r2SCAN ΔSCF on r2SCAN+rVV10 geometries run on amorphous SiO₂ bearing 4.1 OH groups per square nanometer, surface O atom (bonded to Si, and to Zr of the adsorbate; accepting 2 H bonds from O; 0.4 Å below the adsorbate-free surface's top heavy atom; one of 2 alike) beside reacted Zr(NMe2)4 (turned into C8H26N4Zr (with H2 from the slab, on O)), θ = 0.69 nm⁻² (remark: its lab check passed, but had no case like this; one small patch, and a learned potential made the glass; the surface is metastable, as it has a lower form; other products may be lower) finished: O 1s BE (vs. E_vac of the adsorbate-free surface, one-point calibration to experiment) = 536.03 eV, O 1s CLS relative to the substrate component = -2.17 eV, initial-state contribution to the O 1s core-level shift relative to the substrate peak = -1.43 eV, relaxation contribution to the O 1s chemical shift with respect to the substrate peak = -0.74 eV
RPBE//rev-vdW-DF2 run on loss of one N(CH₃)₂ ligand from Al(N(CH₃)₂)2(acac)* to form Al(N(CH₃)₂)(acac)* and N(CH₃)₂* on the Al/Sc termination of Al₃Sc(111), acac: acetylacetonate finished: transition-state level on the energy profile, with the gas-phase reactant as zero = 0.89 eV
HSE06 on r2SCAN geometries run on InGaZnO₄ in the amorphous state, O atom (of a hydroxyl; neighbours Zn at 1.99 Å (which has 5 O), Ga at 2.01 Å (5 O), Zn at 2.25 Å (4 O); H at 0.989 Å; 0.99 Å from the defect) at interstitial H (charge +1; as a hydroxyl; nearest metals Ga at 2.5 Å, Zn at 2.5 Å, Zn at 2.7 Å, Ga at 2.7 Å and Ga at 2.8 Å) (remark: such values missed their lab check; a learned potential made the glass; includes a lasting rearrangement of the glass) finished: ¹⁷O quadrupole coupling C_Q (eQV_zz/h) = -4.87 MHz, ηQ = 0.81
HSE06 on r2SCAN geometries run on cubic aluminum arsenide (AlAs) (F4̄3m, no. 216), Ge on As's site at the intrinsic stacking fault on (111), in the q = -1 charge state (remark: not checked against measurements) finished: dopant segregation energy at the site closest to the fault plane, taken from the side of the polar fault with the lower dopant energy, negative values meaning segregation is favored = 0.018 eV, dopant segregation energy at the most favorable site near the fault, taken from the side of the polar fault with the lower dopant energy, negative values meaning segregation is favored = -0.004 eV
HSE06-D3(BJ)//r2SCAN+rVV10 run on amorphous MoO₃ with 4.1 OH/nm² (model of the native oxide on Mo), reaction O-H* + Hf(NMe2)4 → O-Hf(NMe2)3* + HNMe2 (Hf(NMe2)4 = tetrakis(dimethylamido)hafnium) at a full inhibitor layer of aniline (bound by aniline + OH* → C6H6N* + H2O; 2.7 per nm²), less one molecule per cell,, 1.46 nm² of surface per supercell (remark: not checked against measurements; one patch of a glass that a learned potential made) finished: ΔEr for forming the adsorbed products from the non-interacting reactants = -3.05 eV, E(separated products) − E(separated reactants) = -1.83 eV
HSE run on C-type yttrium oxide, point defect B_O, chemical potentials referenced to the elemental phases (remark: an unsure finite-size correction; not checked against measurements) finished: formation energy in the +5 charge state with the Fermi level at the valence band maximum = -8.37 eV
LDA run on Pca2₁ Hf₀.₅Zr₀.₅O₂ with Ba on 6.25% and Ta on 12.5% of the cation sites, zero stress, one Hf₁₃Zr₁₃Ta₄Ba₂O₆₄ special quasirandom structure (SQS) (remark: not checked against measurements) finished: a-axis lattice constant = 5.230 Å, cell parameter b = 5.035 Å, c lattice parameter = 5.035 Å
ωB97M-V/SMD//B3LYP-D4 run on third transition state in the aqueous cleavage of the Si-N bond of Si(NH2)2F-NHSiH3 (a cluster model of silicon nitride) by acid hydrolysis with H3O⁺, 2 further explicit waters, etchant at 1 mol/L, associative path; at this point: Si-O forms finished: WBI(Si–N_leaving) = 0.75, IAO-derived charge of the silicon center = 1.86 e, IAO partial charge of the leaving nitrogen atom = -1.21 e, WBI(Si–O, forming) = 0.06
rev-vdW-DF2//r2SCAN+rVV10 run on otherwise H-terminated Si(110), reaction Si3H8(g) → SiH(SiH3)2* + H* (dissociative adsorption) at two bonded surface atoms (bare Si and bare Si), slab model with a 1.25 nm² lateral cell (remark: not checked against measurements) finished: binding energy before reaction (negative if bound) = -0.61 eV, reaction energy from separated reactants to product = -2.36 eV
CCSD(T)//ωB97X-D3(BJ) run on dissociative electron attachment to gas-phase IrH yielding H⁻ and Ir (remark: not checked against measurements; includes a large, rough spin-orbit shift) finished: 0 K thermochemical limit for the reaction = 2.34 eV
LDA run on polar orthorhombic (Pca21) ZrO2 with Ge on 6.25% of the cation sites, (001) film at 0% biaxial strain, one quasi-random Zr30Ge2O64 cell, single domain, axis 1 the long one and 3 along the polarization as counted from fluorite (remark: not checked against measurements) finished: elastic constant C44 = 80 GPa, elastic constant C55 = 74 GPa, elastic constant C66 = 112 GPa
transition-state theory on ωB97M-V//r2SCAN+rVV10 run on amorphous HfO₂ surface bearing 6.7 OH groups per nm², reaction [I]* + HfCl4 → Cl* + [I]HfCl3* at a full inhibitor layer of iodoethane (bound by EtI → C2H5* + I*; 1.7 per nm²), less one molecule per cell,, 10 Pa gas pressure, 1.19 nm² cell (remark: not checked against measurements; in the adsorbed product the ligand only bridges to the surface; one patch of a glass that a learned potential made; the product can fall back, so it assumes a further step that takes 1 s; with estimated vibrations) finished: log10 of the net turnover frequency in s⁻¹ at 150 °C, neglecting competing reactions = -13.8, log10 of the net turnover frequency in s⁻¹ at 250 °C, neglecting competing reactions = -8.7, log10 of the net turnover frequency in s⁻¹ at 350 °C, neglecting competing reactions = -5.3
r2SCAN on r2SCAN+rVV10 geometries run on bare W(110) surface, surface W atom (bonded to H and 10 W, and to C of the adsorbate; 0.1 Å above the adsorbate-free surface's top heavy atom) beside intact adsorbed SiMe3(NHSiMe3), θ = 0.88 nm⁻² (remark: at best metastable, as a reacted form is lower) finished: ground-state partial charge on W from Bader analysis = 0.07 e, final-state Bader charge of W, including the core-hole charge = -0.51 e
GGA-PBEsol run on AlN in the flat-layer P6_3/mmc-type hexagonal structure (planarity imposed), 4.17% of cation sites occupied by B, film constrained in plane to the (0001) net of the wurtzite phase, equibiaxial strain -2%, alloy modeled by one Al₄₆B₂N₄₈ SQS (remark: not checked against measurements) finished: a-axis lattice constant = 3.029 Å, c lattice parameter = 4.630 Å
r2SCAN on PBEsol geometries run on cubic Al₂Ca (Fd3̄m, no. 227), antisite disorder, long-range order parameter S = 0.76, with 1 fully ordered and 0 fully disordered finished: DOS at EF = 0.45 states/(eV atom), energy per atom relative to the perfect crystal = 0.147 eV per atom
ωB97M-V//ωB97X-D3(BJ) run on loss of neutral SH from ZrH₃(SH)⁻ to form ZrH₃⁻ in the gas phase (remark: not checked against measurements; a ground state's spin is unsure) finished: E_diss at 0 K = 4.50 eV
r2SCAN ΔSCF on r2SCAN+rVV10 geometries run on Si-terminated bare CoSi₂(111) surface (outermost trilayer Si-Co-Si), C atom (bonded to O, and to Co of the surface) of intact adsorbed CO, θ = 0.91 nm⁻² (remark: not checked against measurements) finished: C 1s XPS chemical shift referenced to C bonded to O in the free CO molecule after addition of the adsorbate-free surface's work function = -5.05 eV, initial-state component of the C 1s binding energy shift with respect to C bound to O in gaseous CO, vacuum-referenced by adding the adsorbate-free surface's work function = 0.92 eV, C 1s final-state shift (screening part only) vs. O-bonded C in CO(g), after adding the adsorbate-free surface work function = -5.97 eV
PBEsol on r2SCAN geometries run on TiC (Fm-3m), Co migration by the vacancy mechanism, on C's site, paired with a vacancy of C (remark: not checked against measurements) finished: impurity–vacancy binding energy (positive if attractive) = 0.21 eV
CCSD(T)//ωB97X-D3(BJ) run on the gas-phase dissociation tBuOH → (CH3)2COH + CH3, parent molecule: tert-butanol (remark: not checked against measurements) finished: ΔE_diss(0 K) = 3.65 eV
HSE run on zinc-blende GeSi (F-43m), Pd on Ge's site (remark: unreliable, as a larger cell changes the relaxation energy greatly) finished: mean phonon energy of the q → q + 1 hole-capture transition with q = -1 = 33 meV
r2SCAN+rVV10 run on free-standing Hf₀.₅Zr₀.₅O₂ slab (parent phase: monoclinic P21/c, orientation: (1̄11), cation layers: 8), hafnium planes alternating with zirconium planes, each surface having 4 oxygen atom(s) per 44 Å² cell replaced with 2 fluorine atoms apiece (remark: not checked against measurements) finished: effective coordination number (ECN) in cation layer 1, counting from the face with higher E_vac = 6.5, effective coordination number (ECN) in cation layer 2, counting from the face with higher E_vac = 6.7, effective coordination number (ECN) in cation layer 3, counting from the face with higher E_vac = 6.7, effective coordination number (ECN) in cation layer 4, counting from the face with higher E_vac = 6.7, effective coordination number (ECN) in cation layer 5, counting from the face with higher E_vac = 6.7, effective coordination number (ECN) in cation layer 6, counting from the face with higher E_vac = 6.7
PBEsol on HSE06 geometries run on cassiterite (tin dioxide), point defect Al_Sn, charge +1, spin 1, about C1 symmetry, nucleus: Al with 6 O at 1.84 to 2.10 Å, part of the defect, 2.09 Å from the atom with the most spin (remark: not a gapped ground state in this method; the isotropic part lacks core polarization) finished: isotropic hyperfine parameter a for ²⁷Al = -10.8 MHz, b(²⁷Al) = (A∥ − A_iso)/2 = -0.23 MHz
HSE06 on r2SCAN geometries run on amorphous oxide of Ga and Zn in the atomic ratio 1:5, O atom (bonded to 3 Zn; to 4 Zn without the defect; 1.71 Å from the defect) at interstitial H (charge +1; as a hydroxyl; nearest metals Zn at 2.4 Å, Zn at 2.4 Å, Zn at 2.6 Å, Zn at 2.8 Å and Zn at 2.8 Å) (remark: such values missed their lab check; a learned potential made the glass; includes a lasting rearrangement of the glass) finished: ¹⁷O quadrupole coupling C_Q (eQV_zz/h) = 4.22 MHz
HSE06 ΔSCF on r2SCAN geometries run on wurtzite gallium nitride (P6₃mc, no. 186), (B_Ga–Hᵢ) defect complex, charge +1, atom: B with 3 N at 1.52 Å, part of the defect (remark: such values missed their lab check, which had only other elements) finished: B 1s binding energy minus that of boron substituting for gallium in charge state 0 = 0.43 eV